First-principles data

Crystal, Space group, Theory, Result
tetragonal Pd12AuSn3, #123, r2SCAN meta-GGA, permittivity at 633 nm (ε1) -7.7; permittivity at 633 nm (ε2) 23
V(CO3)2, I-42d, r2SCAN+U, field gradient Vzz (V) 10.3 ×10²¹ V/m²; field gradient's asymmetry (V) 0.27; quadrupole coupling size (V) 13.0 MHz; highest NQR line (V) 2.76 MHz; field gradient Vzz (C) 2.39 ×10²¹ V/m²; field gradient's asymmetry (C) 0.34
tetragonal ordered ZnSn0.5Si0.5As2, #121, r2SCAN meta-GGA, electron density of states mass 0.28 m_e; effective density of conduction states at 300 K 3.8e+18 per cm³; distance to the next conduction band 0.73 eV; hole mass 0.33 m_e; hole density of states mass 0.84 m_e; effective density of valence states at 300 K 1.9e+19 per cm³
Ba3Al2Si4, C2/m, r2SCAN meta-GGA, bulk modulus 54 GPa
cubic SrCrF6, #225, HSE06 hybrid DFT, calculated least direct gap 3.36 eV
triclinic C15H10BF2N3O2, #2, r2SCAN+SOC, valence spin splitting 0.00 meV; valence spin splitting coefficient α 0.00 eV Å; conduction spin splitting 0.00 meV; conduction spin splitting coefficient α 0.00 eV Å
alpha-ThSi2-type LaGe2, I41/amd, r2SCAN meta-GGA, elastic constant (C11) 88.3 GPa; elastic constant (C12) 56.0 GPa; elastic constant (C13) 61.5 GPa; elastic constant (C33) 93.6 GPa; elastic constant (C44) 11.5 GPa; elastic constant (C66) 40.7 GPa
monoclinic CsAg2LaCl6, #15, r2SCAN+rVV10, calculated band gap 3.2 eV